| Compound | System | Theory | Remark | Isotropic hyperfine constant a of yttrium-89 [MHz] | A_dip(⁸⁹Y) (A∥ = A_iso + 2A_dip) [MHz] |
|---|---|---|---|---|---|
| cubic yttrium oxide | Ge–O complex (Ge_Y–Oᵢ), charge +2, spin 1/2, on the Y site with 6 O at a mean 2.28 Å, about C1 symmetry, nucleus: Y with 7 O at 2.23 to 2.54 Å, 2.26 Å from the atom with the most spin | DD-PBE0 on HSE06 geometries | the isotropic part lacks core polarization | 5.84 | 0.22 |